Q: What does r2SCAN meta-GGA give for RbHf6Ti9C12O6 (space group P-31m)?
A: The bulk modulus is 111 GPa.

Task: estimate the r2SCAN+rVV10 result for AgMgGaSe3 (space group No. 8).
Answer: volume 25.1 Å³ per atom